Calculated properties

GaRhNiMn (F4̄3m)
functional: r2SCAN meta-GGA
nearest neighbours (Mn–Ni): 2.56 Å
nearest neighbours (Mn–Rh): 2.56 Å
nearest neighbours (Ni–Ga): 2.56 Å